Calculated properties

compound; space group; method; r2SCAN spin Hall conductivity with spin polarization parallel to the spin current [ħ/e S/cm]; intrinsic spin Hall conductivity calculated with r²SCAN [ħ/e S/cm]
Ta7B4C4; Immm; r2SCAN, intrinsic part, bands filled at 300 K; 52; -484
Pd3Pb2Te; Cmcm; r2SCAN, intrinsic part, bands filled at 300 K; 461; 315